Calculated properties

Crystal & Space group & Case & Method & net spin magnetization integrated over the cell [μB] & Highest spin magnetic moment among all atomic sites [μB] & Pair binding energy (negative = bound) [eV] \\
\hline
In12Ga3Si2N13 & C2 & far pair & PBEsol & 1.93 & 0.219 & -0.582 \\